Crystal	Space group	Case	experimental value	Theory	Remark	Magnetic moment [μ_B/atom]
FeMnTe2	#164	(10-10) surface, film 3.5 angstroms in thickness	-	AM05	-	1.54
AlFe	#221	(110) surface, film 10.1 angstroms in thickness	-	GGA-PBE	-	0.64
CrCsAs2Te7	#5	-	-	PW91	-	0.27
H4FeMnO4	#10	nanosheet, thickness of 2 layers	-	HSE	not the ground state	0.90
PaBr4	#141	-	-	r²SCAN	-	0.20
TiCs2PCl	#187	(11-20) surface, film 8.5 angstroms in thickness	-	r²SCAN	-	0.40
NiPd	#166	(11-20) surface, film 6.6 angstroms in thickness	-	GGA-PBEsol	-	0.54
NbTiO4	#119	-	-	WC	-	0.09
Heusler SnMnNi2	-	(110) surface, film 8.6 angstroms in thickness	-	GGA-PBE	-	1.10
AuPdPtNi	#8	-	-	GGA-PBE	-	0.30
β-FeB	Pnma	(001) surface, 6.0 Å film	-	GGA-PBE	-	0.92
RuHfSr2O6	#87	(100) surface, film 11.2 angstroms in thickness	-	PW91	-	0.20
Al2NiCo	-	(110) surface slab, approximately 10 Å thick, with Mn on the outermost Al sites	-	GGA-PBE	-	0.89
fcc Fe	#225	-	Fe (fcc, Fm-3m): saturation moment per atom = 2.5 μB (film, metastable fcc, epitaxial, high-spin, lattice constant 3.65 A)	GGA-PBEsol	not the ground state	0.98
MnBi2Te4	R-3m	-	-	SCAN	-	0.71
C38-type AlMnGe	-	-	saturation moment per atom = 0.567 μB (Cu2Sb type)	DFT-LDA	-	0.57
VO2	-	(100) surface slab, thickness: approx. 11 Å	-	WC	-	0.33
VSeTe	#164	-	-	DFT-LDA	-	0.20
Al2CoRh	#123	(110) surface, film 6.2 angstroms in thickness	-	GGA-PBE	-	0.09
FeCoB2	Pmn21	(100) surface, 7.5 Å film	-	GGA-PBE	-	0.29
Sn3Ag5PdCo3	#156	-	-	GGA-PBEsol	-	0.32
TiTaO4	P21/c	-	-	GGA-PBE	-	0.16
AgCo	#187	-	-	GGA-PBEsol	-	0.90
Ni2Co2Fe	#12	(100) surface, film 7.1 angstroms in thickness	-	GGA-PBEsol	-	1.52